tetragonal In2TlKCl8 (space group I-4, tetragonal) by r²SCAN+rVV10 → mean Bader charge on potassium atoms 0.88 e, mean Bader charge on thallium atoms 0.79 e, mean Bader charge on indium atoms 1.70 e, mean Bader charge on chlorine atoms -0.63 e
monoclinic Cu3Te2S2 (space group C2/m, monoclinic) by r²SCAN → unscreened plasma frequency 2.84 eV, rms band velocity at the Fermi level 3.54 ×10⁵ m/s, ρ·λ 23.8 ×10⁻¹⁶ Ω m², lowest plasma frequency ωp 2.34 eV, largest principal plasma frequency 3.47 eV, product of resistivity and electron mean free path along the most favourable axis 16.4 ×10⁻¹⁶ Ω m²
orthorhombic Al2GaCu2Ba (space group Cmcm, orthorhombic) by r²SCAN → theoretical band-gap energy 0.0 eV
SnP2 (space group Pa-3) by r²SCAN → D(EF) 0.19 per eV per atom
hexagonal CoNbB (space group P-62m, hexagonal) by r²SCAN → ρλ along the worst axis 53.3 ×10⁻¹⁶ Ω m²
trigonal PrCeGeBr2 (space group P3m1, trigonal) by r²SCAN+rVV10 → enthalpy of formation -1.6 eV atom⁻¹
hexagonal In3PtRh2La3 (space group P-62m, hexagonal) by r²SCAN → atomic volume 23 Å³/atom
tetragonal BiCa2 (space group P4/nmm, tetragonal) by r²SCAN+rVV10 → enthalpy of formation -0.9 eV atom⁻¹
triclinic CdSb2H4F16 (space group P-1, triclinic) by r²SCAN+rVV10 shifted to the HSE06 gap → 589 nm refractive index along an indicatrix axis inclined at 28° to b 1.43, refractive index at 589 nm in a direction 24° from the a axis 1.44, index of refraction at 589 nm for light polarized 15° from the c-axis 1.46
monoclinic Ni6Ba8N7 (space group C2/c, monoclinic) by r²SCAN → elastic constant C11 83.9 GPa, elastic constant C12 42.5 GPa, elastic constant C13 41.2 GPa, elastic constant C22 87.3 GPa, elastic constant C23 44.6 GPa, elastic constant C33 123 GPa
cubic InMgLa2 (space group Fm-3m, cubic) by r²SCAN → occupation n_5p per In atom 2.4, indium 5p band centre (filled states only, Fermi level at zero) -1.33 eV
hexagonal ZnNi2Y (space group P63/mmc, hexagonal) by r²SCAN → EFG tensor eigenvalue Vzz for Zn 7.77 ×10²¹ V/m², Zn quadrupolar asymmetry parameter ηQ 0.00, Zn NQCC (absolute value) 22.9 MHz, frequency of the uppermost Zn NQR line 6.87 MHz
rhombohedral AlLaF6 (space group R-3m, rhombohedral) by r²SCAN → occupation n_2p per F atom 5.6, normalized first moment of the occupied F 2p projected density of states about the VBM -2.18 eV
LaYPd5Ge2 (space group P4/mmm) by r²SCAN → K0 119 GPa
rhombohedral PdRh2Co (space group R3m, rhombohedral) by r²SCAN → enthalpy of formation 0.0 eV atom⁻¹
rhombohedral RhLaSr3O6 (space group R-3c, rhombohedral) by r²SCAN → mean Bader charge on strontium atoms 1.59 e, mean Bader charge on lanthanum atoms 1.95 e, mean Bader charge on rhodium atoms 1.18 e, mean Bader charge on oxygen atoms -1.31 e
orthorhombic UCuNaSe3 (space group Cmcm, orthorhombic) by r²SCAN → unsigned on-site spin magnetic moment (U, w/ SOC) 1.93 μB, total spin mag. moment incl. SO coupling 1.89 μB per formula unit
Ni5Ga2Sn (space group I4/mmm) by r²SCAN → interband contribution to ε2 at 3 eV 7.8, interband contribution to ε2 at 5 eV 13
orthorhombic RhMnV6 (space group Amm2, orthorhombic) by r²SCAN → shear modulus G 79.1 GPa, Young's modulus (Y) 203 GPa, Poisson's ratio ν 0.28, crystal density 7.45 g/cm3, inverse volume compressibility 156 GPa, universal anisotropy factor AU 0.77
hexagonal AlNb3C2 (space group P63/mmc, hexagonal) by r²SCAN → mean Bader atomic volume of niobium 13.5 Å^3, mean Bader atomic volume of aluminum 17.9 Å^3, mean Bader atomic volume of carbon 11.2 Å^3
Cm6OsO12 (space group R-3) by r²SCAN → Cm-site μ_spin magnitude (incl. SO coupling) 6.00 μB, unsigned on-site spin magnetic moment (Os, w/ SOC) 1.33 μB
tetragonal Zn3Au4MgSr2 (space group P-4m2, tetragonal) by r²SCAN → interband contribution to ε2 at 0.5 eV 86, interband contribution to ε2 at 0.75 eV 56, interband contribution to ε2 at 1 eV 42, interband contribution to ε2 at 1.25 eV 31, interband contribution to ε2 at 1.5 eV 24, interband contribution to ε2 at 2 eV 14
monoclinic Ba3Ge4As6 (space group P21/m, monoclinic) by r²SCAN+rVV10 → enthalpy of formation -0.7 eV atom⁻¹
rhombohedral Bi2BaAs2 (space group R-3m, rhombohedral) by r²SCAN+rVV10 → theoretical Eg^SOC 0.00 eV